crystal, symmetry, system, functional, remark, result
HfF4(100) facet, -, "ligand transfer F* + B(CH3)3 → CH3* + BF(CH3)2, which hands CH3 to a top Hf atom (originally bonded to 6 F), simulation cell with a 1.52 nm² cross-section parallel to the surface", r²SCAN+rVV10, -, Bader charge of the reacting Hf at the TS 2.82 e; Bader charge of the reacting F at the TS -0.83 e; Bader charge of the reacting B at the TS 2.12 e; Bader charge of the reacting C at the TS -0.53 e
monoclinic hafnium(IV) oxide, -, "iridium-for-hafnium substitution (Ir_{Hf}), charge -1, atom: O with 1 Ir at 2.02 Å and 2 Hf at 2.03 to 2.07 Å, 2.0 Å from the defect", HSE06 ΔSCF on r²SCAN geometries, such values missed their lab check, ΔEB(O 1s) relative to the same site in the perfect lattice 0.10 eV; O 1s XPS chemical shift vs. the mean of all oxygen sites in the defect-free crystal -0.16 eV
the reaction Rh(C2H4)2(acac)* → Rh(C2H4)(acac)* + C2H4* on Rh(111), -, acac: acetylacetonate, rev-vdW-DF2, it probably has a faster way to split; DFT didn't follow the whole path, "length of the breaking Rh-C bond in the transition state 2.12 Å; abs(ν_imag) at the TS, rigid slab 195 cm-1; transition-state net Bader charge of the adsorbate -0.46 e; ZPE difference between transition state and initial state -0.06 eV"
alpha-quartz silicon(IV) oxide, "P3221, trigonal", "magnesium-arsenic pair (Mg_{Si}–As_{Si}), charge 0, spin 1/2, about C1 symmetry, nucleus: O with 1 Si at 1.61 Å and 1 Mg at 1.87 Å, 2.57 Å from the atom with the most spin", PBEsol on HSE06 geometries, "HSE06, which gave the structure, may spread the hole too far", ¹⁷O hyperfine coupling (Axx + Ayy + Azz)/3 -22.6 MHz; anisotropic ¹⁷O hyperfine coupling constant b (A∥ = a + 2b) -55.8 MHz; electric quadrupole interaction constant eQV_zz/h of O-17 -5.31 MHz; Voronoi spin population of the atom 0.371 electrons
freestanding (101)-oriented tetragonal HfO2 (P42/nmc) thin film with a thickness of 6 cation layers, -, "indexed on a 3.6 × 3.6 × 5.2 Å cell, 1×2 cell, bare, doped with 1 Si for Hf per 89 Å² cell, dopants in the outermost cation layer", PBEsol on r²SCAN+rVV10 geometries, the same calculation in r2SCAN+rVV10 missed its lab check; the doped film is only metastable, segregation energy E_seg with respect to the middle of the film (negative values favor segregation) -0.208 eV per Si
O vacancy occupied by two H in amorphous In-Ga oxide with In:Ga = 1:5, -, -, HISS, a learned potential made the glass; not checked against measurements, "std. dev. of the charge-state transition level ε(+2/0) over sites 0.22 eV; standard deviation of the (+2/0) charge transition level over sites, after any downhill hop in each charge state 0.24 eV"
"anion dissociation (GeCl(NH2)3⁻ → Ge(NH2)3⁻ + Cl, gas phase)", -, -, ωB97M-V//ωB97X-D3(BJ), not checked against measurements, energy change on dissociation at 0 K 2.82 eV
unsupported (001) slab of rutile TiO2 (space group P42/mnm) containing 10 cation layers, -, "2×2 cell, with 2 × (O replaced by 2 F) on each face per 84 Å² cell", r²SCAN+rVV10, not checked against measurements; the k-mesh can miss a band edge, average ionization potential of the two surfaces 7.81 eV; EA (average of both surfaces) 5.21 eV; theoretical bandgap energy (counting any surface states) 2.61 eV